| Crystal | Symmetry | Method | n_⊥c (λ = 589 nm) | Refractive index for 589 nm light polarised parallel to the c-axis |
|---|---|---|---|---|
| MnScInF6 (manganese scandium indium fluoride) | P312, trigonal | r²SCAN+U shifted to the HSE06 gap | 1.63 | 1.62 |